Task: estimate the DFT-r2SCAN result for ZnPtPdLa (R3m).
Answer: permittivity at 633 nm (ε1) -6.1 and permittivity at 633 nm (ε2) 14

Q: What does r2SCAN+rVV10 give for KAl2(PO4)2F·4H2O (Pba2)?
A: The electron mass within layers is 0.57 m_e, the electron density of states mass is 0.56 m_e, the effective density of conduction states at 300 K is 1.1e+19 per cm³, the distance to the next conduction band is 1.12 eV, the hole mass is 23 m_e and the hole mass within layers is 17 m_e.

Task: estimate the r2SCAN+rVV10 shifted to the HSE06 gap result for CsPH$_2$ (Imm2).
Answer: onset of direct absorption at 1 per μm 2.96 eV, theoretical onset above band gap 0.21 eV, onset of direct absorption at 10 per μm 4.19 eV, direct absorption at 589 nm 0.00 per μm and efficiency of an ideal solar cell 0.5 μm thick by direct absorption 4.5 %

Q: What does r2SCAN with spin–orbit coupling give for potassium manganate(VII) (KMnO₄) (Pnma)?
A: The r2SCAN gap with the coupling is 2.26 eV.